* CoPd₄Pt₄ (space group No. 139): r2SCAN lightness (L*) 87, redness (a*) 0.00, b* coordinate in CIELAB colour space 3, chroma in the CIE L*a*b* colour space 3
* CrO(PO4) (space group Pnma): r²SCAN+U n(Cr 3d) per atom summed over filled states 3.9, chromium 3d band centre (filled states only, valence band top at zero) -4.18 eV, n(P 3p) per atom summed over filled states 1.0, phosphorus 3p band centre (filled states only, valence band top at zero) -5.51 eV, n(O 2p) per atom summed over filled states 4.8, oxygen 2p band centre (filled states only, valence band top at zero) -3.37 eV
* AgAu₃ZnGa (space group No. 11): r2SCAN Vzz at the Ag nucleus 2.11 ×10²¹ V/m², EFG asymmetry (Ag) 0.78, Vzz at the Zn nucleus 2.81 ×10²¹ V/m², EFG asymmetry (Zn) 0.32, abs(CQ) for Zn 8.28 MHz, highest NQR transition frequency for Zn 2.44 MHz
* U3Hf2ZrN6 (space group C2/m): r2SCAN formation energy per atom -1.79 eV per atom
* TiF₃ (space group No. 65): r²SCAN+U bulk elastic modulus 106 GPa
* NaNb₃O₈ (space group No. 59): r2SCAN bulk/shear modulus ratio 2.69, longitudinal wave speed cL 4.92 km s⁻¹, S-wave velocity VS 2.45 km s⁻¹, mean acoustic wave velocity 2.75 km s⁻¹, θ_Debye 338 K, minimum lattice thermal conductivity 0.93 W m-1 K-1
* RbV5S8 (space group Cm): r²SCAN shifted to the HSE06 gap n∞ 3.23, ε∞ 10.4, index of refraction n for 589 nm light 3.52, zero-frequency electronic birefringence Δn(0) 0.274, Δn at 589 nm 0.571, photon energy hν at the 1 per micron onset of direct absorption 1.48 eV
* Ag₂Ga₁₀Sn (space group No. 69): r2SCAN Fermi-level DOS including spin-orbit effects 0.34 per eV per atom